| Crystal | Space group | System | Theory | Remark | Result |
|---|---|---|---|---|---|
| CaPtF₆ (calcium hexafluoroplatinate) | R-3, rhombohedral | n-type conduction | r²SCAN + spin-orbit coupling | The electrons are so heavy that they may hop rather than move in bands, which the calculation assumes | 900 K Seebeck coefficient when doped to 1e+18 carriers per cubic centimeter -881 μV K⁻¹; 900 K Seebeck coefficient when doped to 1e+19 carriers per cubic centimeter -683 μV K⁻¹; 900 K Seebeck coefficient when doped to 1e+20 carriers per cubic centimeter -484 μV K⁻¹; 900 K Seebeck coefficient when doped to 1e+21 carriers per cubic centimeter -284 μV K⁻¹ |
| InCa₂N | Cmcm, orthorhombic | p-type transport | r²SCAN + spin-orbit coupling | The undoped crystal's own electrons and holes change the coefficient by 10 μV/K or more up to 10²¹ per cm³ at 300 K, up to 10²¹ at 600 K and up to 10²¹ at 900 K, and the second set's often at heavier doping and lower temperature too. Those values hang on the overlap, and on giving electrons and holes the same relaxation time. r2SCAN can close a real gap. HSE06 gives these bands no gap | 900 K Seebeck coefficient when doped to 1e+18 carriers per cubic centimeter 10 μV K⁻¹; 900 K Seebeck coefficient when doped to 1e+19 carriers per cubic centimeter 11 μV K⁻¹; 900 K Seebeck coefficient when doped to 1e+20 carriers per cubic centimeter 11 μV K⁻¹; 900 K Seebeck coefficient when doped to 1e+21 carriers per cubic centimeter 10 μV K⁻¹ |
| Rh₂Se₃ | Pbcn, orthorhombic | n-type conduction | r²SCAN + spin-orbit coupling | The undoped crystal's own electrons and holes change the coefficient by 10 μV/K or more up to 10²⁰ per cm³ at 300 K, up to 10²¹ at 600 K and up to 10²¹ at 900 K, and the second set's often at heavier doping and lower temperature too. Those values hang on the overlap, and on giving electrons and holes the same relaxation time. r2SCAN can close a real gap. HSE06 gives these bands a gap of 0.20 eV | 900 K Seebeck coefficient when doped to 1e+18 carriers per cubic centimeter -4 μV K⁻¹; 900 K Seebeck coefficient when doped to 1e+19 carriers per cubic centimeter -6 μV K⁻¹; 900 K Seebeck coefficient when doped to 1e+20 carriers per cubic centimeter -23 μV K⁻¹; 900 K Seebeck coefficient when doped to 1e+21 carriers per cubic centimeter -112 μV K⁻¹ |
| SnHgAg₂Te₂Se₂ | C2, monoclinic | n-type conduction | r²SCAN + spin-orbit coupling | The undoped crystal's own electrons and holes change the coefficient by 10 μV/K or more up to 10¹⁸ per cm³ at 300 K, up to 10¹⁹ at 600 K and up to 10¹⁹ at 900 K, and the second set's often at heavier doping and lower temperature too. Those values hang on the gap, and on giving electrons and holes the same relaxation time. r2SCAN usually makes a gap too narrow. HSE06 gives these bands a gap of 0.32 eV | 900 K Seebeck coefficient when doped to 1e+18 carriers per cubic centimeter -95 μV K⁻¹; 900 K Seebeck coefficient when doped to 1e+19 carriers per cubic centimeter -128 μV K⁻¹; 900 K Seebeck coefficient when doped to 1e+20 carriers per cubic centimeter -142 μV K⁻¹ |
| AlGaZnSe₄ | I-4, tetragonal | n-type conduction | r²SCAN + spin-orbit coupling | - | 900 K Seebeck coefficient when doped to 1e+18 carriers per cubic centimeter -464 μV K⁻¹; 900 K Seebeck coefficient when doped to 1e+19 carriers per cubic centimeter -275 μV K⁻¹; 900 K Seebeck coefficient when doped to 1e+20 carriers per cubic centimeter -150 μV K⁻¹ |
| TiMgAg₂Se₄ | I-4, tetragonal | n-type conduction | HSE06 + spin-orbit coupling | - | 900 K Seebeck coefficient when doped to 1e+18 carriers per cubic centimeter -744 μV K⁻¹; 900 K Seebeck coefficient when doped to 1e+19 carriers per cubic centimeter -546 μV K⁻¹; 900 K Seebeck coefficient when doped to 1e+20 carriers per cubic centimeter -348 μV K⁻¹; 900 K Seebeck coefficient when doped to 1e+21 carriers per cubic centimeter -158 μV K⁻¹ |
| ZnMg₃O₄ | R-3m, rhombohedral | p-type transport | r²SCAN + spin-orbit coupling | - | 900 K Seebeck coefficient when doped to 1e+18 carriers per cubic centimeter 841 μV K⁻¹; 900 K Seebeck coefficient when doped to 1e+19 carriers per cubic centimeter 642 μV K⁻¹; 900 K Seebeck coefficient when doped to 1e+20 carriers per cubic centimeter 445 μV K⁻¹; 900 K Seebeck coefficient when doped to 1e+21 carriers per cubic centimeter 253 μV K⁻¹ |
| CdMg₃Te₄ | P-4m2, tetragonal | n-type conduction | HSE06 + spin-orbit coupling | - | 900 K Seebeck coefficient when doped to 1e+18 carriers per cubic centimeter -418 μV K⁻¹; 900 K Seebeck coefficient when doped to 1e+19 carriers per cubic centimeter -228 μV K⁻¹; 900 K Seebeck coefficient when doped to 1e+20 carriers per cubic centimeter -92 μV K⁻¹ |
| YSbSe₃ | P2₁/m, monoclinic | p-type transport | r²SCAN + spin-orbit coupling | The undoped crystal's own electrons and holes change the coefficient by 10 μV/K or more up to 10¹⁸ per cm³ at 900 K, and the second set's often at heavier doping and lower temperature too. Those values hang on the gap, and on giving electrons and holes the same relaxation time. r2SCAN usually makes a gap too narrow. HSE06 gives these bands a gap of 1.27 eV | 900 K Seebeck coefficient when doped to 1e+18 carriers per cubic centimeter 542 μV K⁻¹; 900 K Seebeck coefficient when doped to 1e+19 carriers per cubic centimeter 426 μV K⁻¹; 900 K Seebeck coefficient when doped to 1e+20 carriers per cubic centimeter 236 μV K⁻¹; 900 K Seebeck coefficient when doped to 1e+21 carriers per cubic centimeter 84 μV K⁻¹ |
| Li₃NbO₄ (lithium orthoniobate) | P2/c, monoclinic | n-type conduction | r²SCAN + spin-orbit coupling | - | 900 K Seebeck coefficient when doped to 1e+18 carriers per cubic centimeter -809 μV K⁻¹; 900 K Seebeck coefficient when doped to 1e+19 carriers per cubic centimeter -611 μV K⁻¹; 900 K Seebeck coefficient when doped to 1e+20 carriers per cubic centimeter -413 μV K⁻¹; 900 K Seebeck coefficient when doped to 1e+21 carriers per cubic centimeter -221 μV K⁻¹ |
| ZrTi2Ni2Pd2As4 | Pm | holes | HSE06 + spin-orbit coupling | - | 900 K Seebeck coefficient when doped to 1e+18 carriers per cubic centimeter 1 μV K⁻¹; 900 K Seebeck coefficient when doped to 1e+19 carriers per cubic centimeter 2 μV K⁻¹; 900 K Seebeck coefficient when doped to 1e+20 carriers per cubic centimeter 9 μV K⁻¹; 900 K Seebeck coefficient when doped to 1e+21 carriers per cubic centimeter 43 μV K⁻¹ |
| Bi₂Te₂Se | P2₁/m, monoclinic | n-type conduction | HSE06 + spin-orbit coupling | - | 900 K Seebeck coefficient when doped to 1e+18 carriers per cubic centimeter -141 μV K⁻¹; 900 K Seebeck coefficient when doped to 1e+19 carriers per cubic centimeter -151 μV K⁻¹; 900 K Seebeck coefficient when doped to 1e+20 carriers per cubic centimeter -190 μV K⁻¹; 900 K Seebeck coefficient when doped to 1e+21 carriers per cubic centimeter -73 μV K⁻¹ |
| PtBa₂O₃ | Immm, orthorhombic | n-type conduction | HSE06 + spin-orbit coupling | - | 900 K Seebeck coefficient when doped to 1e+18 carriers per cubic centimeter -715 μV K⁻¹; 900 K Seebeck coefficient when doped to 1e+19 carriers per cubic centimeter -517 μV K⁻¹; 900 K Seebeck coefficient when doped to 1e+20 carriers per cubic centimeter -320 μV K⁻¹; 900 K Seebeck coefficient when doped to 1e+21 carriers per cubic centimeter -129 μV K⁻¹ |
| PdGeSeS2 | C2/m | holes | HSE06 + spin-orbit coupling | - | 900 K Seebeck coefficient when doped to 1e+18 carriers per cubic centimeter 674 μV K⁻¹; 900 K Seebeck coefficient when doped to 1e+19 carriers per cubic centimeter 476 μV K⁻¹; 900 K Seebeck coefficient when doped to 1e+20 carriers per cubic centimeter 284 μV K⁻¹; 900 K Seebeck coefficient when doped to 1e+21 carriers per cubic centimeter 136 μV K⁻¹ |
| Bi₂BaO₅ | Cmcm, orthorhombic | p-type transport | r²SCAN + spin-orbit coupling | The undoped crystal's own electrons and holes change the coefficient by 10 μV/K or more up to 10²⁰ per cm³ at 300 K, up to 10²¹ at 600 K and up to 10²¹ at 900 K, and the second set's often at heavier doping and lower temperature too. Those values, of which some even have their sign reversed, hang on the overlap, and on giving electrons and holes the same relaxation time. r2SCAN can close a real gap. HSE06 gives these bands no gap | 900 K Seebeck coefficient when doped to 1e+18 carriers per cubic centimeter -7 μV K⁻¹; 900 K Seebeck coefficient when doped to 1e+19 carriers per cubic centimeter -5 μV K⁻¹; 900 K Seebeck coefficient when doped to 1e+20 carriers per cubic centimeter 13 μV K⁻¹; 900 K Seebeck coefficient when doped to 1e+21 carriers per cubic centimeter 104 μV K⁻¹ |
| Mo₄Y₂O₁₅ | P2₁/c, monoclinic | n-type conduction | r²SCAN + spin-orbit coupling | - | 900 K Seebeck coefficient when doped to 1e+18 carriers per cubic centimeter -748 μV K⁻¹; 900 K Seebeck coefficient when doped to 1e+19 carriers per cubic centimeter -549 μV K⁻¹; 900 K Seebeck coefficient when doped to 1e+20 carriers per cubic centimeter -351 μV K⁻¹; 900 K Seebeck coefficient when doped to 1e+21 carriers per cubic centimeter -155 μV K⁻¹ |
| Ba₅Sb₂OSe | P4/mmm, tetragonal | p-type transport | HSE06 + spin-orbit coupling | - | 900 K Seebeck coefficient when doped to 1e+18 carriers per cubic centimeter 505 μV K⁻¹; 900 K Seebeck coefficient when doped to 1e+19 carriers per cubic centimeter 321 μV K⁻¹; 900 K Seebeck coefficient when doped to 1e+20 carriers per cubic centimeter 145 μV K⁻¹; 900 K Seebeck coefficient when doped to 1e+21 carriers per cubic centimeter 68 μV K⁻¹ |
| AgAuTeSe3 | P21/m | holes | r²SCAN + spin-orbit coupling | The undoped crystal's own electrons and holes change the coefficient by 10 μV/K or more up to 10¹⁹ per cm³ at 300 K, up to 10²⁰ at 600 K and up to 10²⁰ at 900 K, and the second set's often at heavier doping and lower temperature too. Those values hang on the overlap, and on giving electrons and holes the same relaxation time. r2SCAN can close a real gap. HSE06 gives these bands a gap of 0.28 eV | 900 K Seebeck coefficient when doped to 1e+18 carriers per cubic centimeter 6 μV K⁻¹; 900 K Seebeck coefficient when doped to 1e+19 carriers per cubic centimeter 18 μV K⁻¹; 900 K Seebeck coefficient when doped to 1e+20 carriers per cubic centimeter 100 μV K⁻¹; 900 K Seebeck coefficient when doped to 1e+21 carriers per cubic centimeter 81 μV K⁻¹ |
| Bi₄Sr₃BaO₁₂ | P1, triclinic | p-type transport | r²SCAN + spin-orbit coupling | The undoped crystal's own electrons and holes change the coefficient by 10 μV/K or more up to 10¹⁸ per cm³ at 600 K and up to 10¹⁹ at 900 K, and the second set's often at heavier doping and lower temperature too. Those values, of which some even have their sign reversed, hang on the gap, and on giving electrons and holes the same relaxation time. r2SCAN usually makes a gap too narrow. HSE06 gives these bands a gap of 0.96 eV | 900 K Seebeck coefficient when doped to 1e+18 carriers per cubic centimeter -103 μV K⁻¹; 900 K Seebeck coefficient when doped to 1e+19 carriers per cubic centimeter 223 μV K⁻¹; 900 K Seebeck coefficient when doped to 1e+20 carriers per cubic centimeter 342 μV K⁻¹; 900 K Seebeck coefficient when doped to 1e+21 carriers per cubic centimeter 152 μV K⁻¹ |
| Y2Pt2O7 | Fd-3m | electrons | r²SCAN + spin-orbit coupling | - | 900 K Seebeck coefficient when doped to 1e+18 carriers per cubic centimeter -709 μV K⁻¹; 900 K Seebeck coefficient when doped to 1e+19 carriers per cubic centimeter -511 μV K⁻¹; 900 K Seebeck coefficient when doped to 1e+20 carriers per cubic centimeter -314 μV K⁻¹; 900 K Seebeck coefficient when doped to 1e+21 carriers per cubic centimeter -133 μV K⁻¹ |
| CsAuCl₄ (cesium tetrachloroaurate) | C2/c, monoclinic | n-type conduction | r²SCAN + spin-orbit coupling | - | 900 K Seebeck coefficient when doped to 1e+18 carriers per cubic centimeter -765 μV K⁻¹; 900 K Seebeck coefficient when doped to 1e+19 carriers per cubic centimeter -567 μV K⁻¹; 900 K Seebeck coefficient when doped to 1e+20 carriers per cubic centimeter -368 μV K⁻¹; 900 K Seebeck coefficient when doped to 1e+21 carriers per cubic centimeter -166 μV K⁻¹ |
| orthorhombic sodium perchlorate | Cmcm, orthorhombic | n-type conduction | r²SCAN + spin-orbit coupling | - | 900 K Seebeck coefficient when doped to 1e+18 carriers per cubic centimeter -573 μV K⁻¹; 900 K Seebeck coefficient when doped to 1e+19 carriers per cubic centimeter -376 μV K⁻¹; 900 K Seebeck coefficient when doped to 1e+20 carriers per cubic centimeter -189 μV K⁻¹ |
| SnHgCu₂Te₂S₂ | C2, monoclinic | n-type conduction | r²SCAN + spin-orbit coupling | The undoped crystal's own electrons and holes change the coefficient by 10 μV/K or more up to 10¹⁸ per cm³ at 300 K, up to 10¹⁹ at 600 K and up to 10²⁰ at 900 K, and the second set's often at heavier doping and lower temperature too. Those values hang on the gap, and on giving electrons and holes the same relaxation time. r2SCAN usually makes a gap too narrow. HSE06 gives these bands a gap of 0.51 eV | 900 K Seebeck coefficient when doped to 1e+18 carriers per cubic centimeter -91 μV K⁻¹; 900 K Seebeck coefficient when doped to 1e+19 carriers per cubic centimeter -111 μV K⁻¹; 900 K Seebeck coefficient when doped to 1e+20 carriers per cubic centimeter -136 μV K⁻¹ |
| InCl₃ (indium(III) chloride) | C2/m, monoclinic | p-type transport | r²SCAN + spin-orbit coupling | - | 900 K Seebeck coefficient when doped to 1e+18 carriers per cubic centimeter 866 μV K⁻¹; 900 K Seebeck coefficient when doped to 1e+19 carriers per cubic centimeter 668 μV K⁻¹; 900 K Seebeck coefficient when doped to 1e+20 carriers per cubic centimeter 470 μV K⁻¹; 900 K Seebeck coefficient when doped to 1e+21 carriers per cubic centimeter 274 μV K⁻¹ |
| Mg2ScO2(BO3) | Pbam | holes | r²SCAN + spin-orbit coupling | - | 900 K Seebeck coefficient when doped to 1e+18 carriers per cubic centimeter 828 μV K⁻¹; 900 K Seebeck coefficient when doped to 1e+19 carriers per cubic centimeter 630 μV K⁻¹; 900 K Seebeck coefficient when doped to 1e+20 carriers per cubic centimeter 432 μV K⁻¹; 900 K Seebeck coefficient when doped to 1e+21 carriers per cubic centimeter 239 μV K⁻¹ |
| In₄As₃P | Pmm2, orthorhombic | n-type conduction | HSE06 + spin-orbit coupling | - | 900 K Seebeck coefficient when doped to 1e+18 carriers per cubic centimeter -250 μV K⁻¹; 900 K Seebeck coefficient when doped to 1e+19 carriers per cubic centimeter -110 μV K⁻¹ |
| Sc₂SiO₅ (scandium oxyorthosilicate) | I4₁/amd, tetragonal | p-type transport | r²SCAN + spin-orbit coupling | - | 900 K Seebeck coefficient when doped to 1e+18 carriers per cubic centimeter 846 μV K⁻¹; 900 K Seebeck coefficient when doped to 1e+19 carriers per cubic centimeter 648 μV K⁻¹; 900 K Seebeck coefficient when doped to 1e+20 carriers per cubic centimeter 449 μV K⁻¹; 900 K Seebeck coefficient when doped to 1e+21 carriers per cubic centimeter 254 μV K⁻¹ |
| SnSr₂ | Pnma, orthorhombic | p-type transport | r²SCAN + spin-orbit coupling | The undoped crystal's own electrons and holes change the coefficient by 10 μV/K or more up to 10¹⁸ per cm³ at 600 K and up to 10¹⁹ at 900 K, and the second set's often at heavier doping and lower temperature too. Those values, of which some even have their sign reversed, hang on the gap, and on giving electrons and holes the same relaxation time. r2SCAN usually makes a gap too narrow. HSE06 gives these bands a gap of 0.57 eV | 900 K Seebeck coefficient when doped to 1e+18 carriers per cubic centimeter -190 μV K⁻¹; 900 K Seebeck coefficient when doped to 1e+19 carriers per cubic centimeter 163 μV K⁻¹; 900 K Seebeck coefficient when doped to 1e+20 carriers per cubic centimeter 246 μV K⁻¹; 900 K Seebeck coefficient when doped to 1e+21 carriers per cubic centimeter 104 μV K⁻¹ |
| IrBaP | P2₁3, cubic | p-type transport | HSE06 + spin-orbit coupling | - | 900 K Seebeck coefficient when doped to 1e+18 carriers per cubic centimeter 11 μV K⁻¹; 900 K Seebeck coefficient when doped to 1e+19 carriers per cubic centimeter 11 μV K⁻¹; 900 K Seebeck coefficient when doped to 1e+20 carriers per cubic centimeter 11 μV K⁻¹; 900 K Seebeck coefficient when doped to 1e+21 carriers per cubic centimeter 14 μV K⁻¹ |
| sulvanite-type Cu3VTe4 | P-43m | holes | HSE06 + spin-orbit coupling | - | 900 K Seebeck coefficient when doped to 1e+18 carriers per cubic centimeter 529 μV K⁻¹; 900 K Seebeck coefficient when doped to 1e+19 carriers per cubic centimeter 423 μV K⁻¹; 900 K Seebeck coefficient when doped to 1e+20 carriers per cubic centimeter 237 μV K⁻¹; 900 K Seebeck coefficient when doped to 1e+21 carriers per cubic centimeter 93 μV K⁻¹ |
| GeTe₂O₆ | P2₁/c, monoclinic | n-type conduction | HSE06 + spin-orbit coupling | - | 900 K Seebeck coefficient when doped to 1e+18 carriers per cubic centimeter -779 μV K⁻¹; 900 K Seebeck coefficient when doped to 1e+19 carriers per cubic centimeter -580 μV K⁻¹; 900 K Seebeck coefficient when doped to 1e+20 carriers per cubic centimeter -382 μV K⁻¹; 900 K Seebeck coefficient when doped to 1e+21 carriers per cubic centimeter -183 μV K⁻¹ |
| SC16 copper(I) chloride | - | p-type transport | r²SCAN + spin-orbit coupling | The undoped crystal's own electrons and holes change the coefficient by 10 μV/K or more up to 10¹⁸ per cm³ at 600 K and up to 10¹⁹ at 900 K, and the second set's often at heavier doping and lower temperature too. Those values, of which some even have their sign reversed, hang on the gap, and on giving electrons and holes the same relaxation time. r2SCAN usually makes a gap too narrow. HSE06 gives these bands a gap of 2.13 eV | 900 K Seebeck coefficient when doped to 1e+18 carriers per cubic centimeter -360 μV K⁻¹; 900 K Seebeck coefficient when doped to 1e+19 carriers per cubic centimeter 393 μV K⁻¹; 900 K Seebeck coefficient when doped to 1e+20 carriers per cubic centimeter 448 μV K⁻¹; 900 K Seebeck coefficient when doped to 1e+21 carriers per cubic centimeter 256 μV K⁻¹ |